Simulation summary

Compound & System & Theory & Length of the new Sn-Si bond in the product [Å] & Length of the new H-Si bond in the product [Å] \\
\hline
otherwise H-terminated Si(001)-(2×1) & reaction SnH4(g) → SnH3* + H* (dissociative adsorption) at neighbouring atoms of two dimers in one row (bare Si and bare Si), A = 2.36 nm² per surface cell & r2SCAN+rVV10 & 2.57 & 1.49 \\